{"formula": "α-quartz silica", "sg": "P3_221", "case": "Cd_Si, charge -1, spin 1/2, about C1 symmetry, nucleus: Si with 4 O at 1.57 to 1.64 Å, 4.13 Å from the atom with the most spin", "xc": "HSE06 hybrid DFT", "remark": "the isotropic part lacks core polarization", "principal ²⁹Si hyperfine value (smallest in size) [MHz]": 0.37, "principal ²⁹Si hyperfine value (middle in size) [MHz]": 1.08, "principal ²⁹Si hyperfine value (largest in size) [MHz]": 1.38}
{"formula": "hexagonal MoP (molybdenum phosphide)", "sg": "P-6m2", "case": "Mn dissolved, element-rich limits at μ_i = μ_i(pure element) or where a vacancy formation energy reaches zero, other compounds neglected", "xc": "optB86b-vdW on r2SCAN geometries", "remark": "the same calculation in r2SCAN missed its lab check", "equilibrium activation energy of diffusion by Mo vacancies, from its most stable site (Mo-rich) [eV]": 5.94, "equilibrium activation energy of diffusion by Mo vacancies, from its most stable site (P-rich) [eV]": 4.57}